First-principles data

* Mg2CrTaN4 [P2/m, no. 10]: r2SCAN elastic constant (C46) -14.6 GPa
* Na3VO3Se [R3c, no. 161]: r2SCAN electrons per atom (filled shells, V 3d) 3.1, band centre from the valence band top (filled shells, V 3d) -3.24 eV, electrons per atom (filled shells, O 2p) 4.9, band centre from the valence band top (filled shells, O 2p) -2.54 eV, electrons per atom (filled shells, Se 4p) 5.0, band centre from the valence band top (filled shells, Se 4p) -0.57 eV
* Ca3Ni7C2 [R-3m, no. 166]: r2SCAN interband ε2 (3 eV) 11, interband ε2 (5 eV) 6.4
* Hf8NiIr3 [C222, no. 21]: r2SCAN volume 19 Å³/atom